{"compound": "CdHg4Se2Te3", "space_group": "Imm2, orthorhombic", "method": "SOGGA", "lowest optical phonon frequency at Γ (imaginary shown as negative) [cm^-1]": 15.89}
{"compound": "HfAuCu4 intermetallic", "space_group": "F-43m, cubic", "method": "DFT (r2SCAN)", "remark": "without LO-TO splitting", "highest phonon wavenumber at q = 0 (without LO–TO splitting) [cm^-1]": 339}